Q: What does r²SCAN give for orthorhombic calcium titanium oxide (Ca₃Ti₂O₇) (Pbcn, #60)?
A: The ΔEf is -3.40 eV per atom.
Experiment gives Ca3Ti2O7 (Cmc21) a formation enthalpy of -3950.5 kJ/mol (298 K).

Task: estimate the r²SCAN result for cubic thallium silver fluoride (TlAgF₃) (Pm3̄m, #221).
Answer: ΔEf -1.60 eV per atom

Q: What does r²SCAN give for monoclinic barium indium oxide (Ba₄In₂O) (P2₁/m, #11)?
A: The ΔEf is -1.11 eV per atom.

Task: estimate the r²SCAN result for monoclinic titanium tantalum nitride (Ti₅TaN₆) (C2/m, #12).
Answer: ΔEf -1.81 eV per atom

Task: estimate the r2SCAN+U result for monoclinic actinium nickel fluoride (AcNiF₆) (C2/m, #12).
Answer: ΔEf -3.22 eV per atom

Q: What does r²SCAN give for Zr3RuAl3Si2 (P-62m)?
A: The ΔEf is -0.77 eV per atom.

Task: estimate the r2SCAN+rVV10 result for K6H2ICl3 (C2/m).
Answer: ΔEf -1.48 eV per atom

Q: What does r2SCAN+U give for monoclinic strontium lutetium tungsten oxide (Sr₂LuWO₆) (C2/m, #12)?
A: The ΔEf is -3.16 eV per atom.

Task: estimate the r²SCAN result for rhombohedral Sc-In compound Sc₅In₂ (R3̄m, #166).
Answer: ΔEf -0.34 eV per atom

Q: What does r²SCAN give for orthorhombic Ti-Ta-Nb compound TiTa₄Nb₃ (Pmmm, #47)?
A: The ΔEf is 0.03 eV per atom.

Q: What does r2SCAN+rVV10 give for monoclinic cesium holmium protactinium sulfide (Cs₂Ho₂PaS₆) (C2/m, #12)?
A: The ΔEf is -2.12 eV per atom.

Q: What does r2SCAN+rVV10 give for orthorhombic barium samarium gold telluride (BaSmAuTe₃) (Cmcm, #63)?
A: The ΔEf is -1.47 eV per atom.

Q: What does r²SCAN give for triclinic V-Mo-Al compound V₃MoAl (P1̄, #2)?
A: The ΔEf is -0.15 eV per atom.

Task: estimate the r2SCAN+U result for trigonal strontium chromium niobium oxide (Sr₃Cr₂NbO₉) (P3̄m1, #164).
Answer: ΔEf -2.96 eV per atom

Task: estimate the r²SCAN result for orthorhombic Ag-Zn-In compound Ag₄Zn₃In (Immm, #71).
Answer: ΔEf 0.01 eV per atom

Q: What does r²SCAN give for hexagonal Th-Pd-Al compound ThPdAl (P6̄2m, #189)?
A: The ΔEf is -0.83 eV per atom.